{"formula": "Ga₂O₃ (amorphous)", "case": "O atom (bonded to 3 Ga; 3.97 Å from the defect) (the lower in coupling of 2 such) at interstitial H (charge -1; as a hydroxyl; nearest metals Ga at 2.4 Å, Ga at 2.6 Å, Ga at 2.6 Å, Ga at 2.7 Å and Ga at 2.8 Å)", "xc": "LAK on r2SCAN geometries", "remark": "such values missed their lab check; a learned potential made the glass; metals trap two of the electrons; includes a lasting rearrangement of the glass", "quadrupole coupling C_Q of ¹⁷O [MHz]": 4.65}
{"formula": "a-InGaZnO (In:Ga:Zn = 3:2:1)", "case": "O atom (bonded to 1 In, 1 Ga and 1 Zn; 3.25 Å from the defect) at an O vacancy (charge 0; the missing O was bonded to 3 In and 1 Zn; nearest metals In at 1.9 Å, Zn at 1.9 Å, In at 2.1 Å, In at 3.2 Å and Zn at 3.5 Å)", "xc": "HSE06 on r2SCAN geometries", "remark": "such values missed their lab check; a learned potential made the glass; it may ionize in a larger cell", "quadrupole coupling C_Q of ¹⁷O [MHz]": 3.60}
{"formula": "a-InGaZnO (In:Ga:Zn = 10:1:1)", "case": "O atom (bonded to 3 In and 1 Zn; 3.05 Å from the defect) at an O vacancy (charge +2; the missing O was bonded to 2 In and 1 Ga; nearest metals Ga at 2.1 Å, In at 2.4 Å, In at 2.4 Å, Zn at 2.9 Å and In at 3.5 Å)", "xc": "HSE06 on r2SCAN geometries", "remark": "such values missed their lab check; a learned potential made the glass", "quadrupole coupling C_Q of ¹⁷O [MHz]": 4.33}
{"formula": "a-InGaZnO (In:Ga:Zn = 1:4:1)", "case": "O atom (bonded to 1 In, 1 Ga and 1 Zn at 1.84 to 2.08 Å), defect-free, melt-quenched sample 6", "xc": "LAK on r2SCAN geometries", "remark": "such values missed their lab check; a learned potential made the glass", "quadrupole coupling C_Q of ¹⁷O [MHz]": 4.34}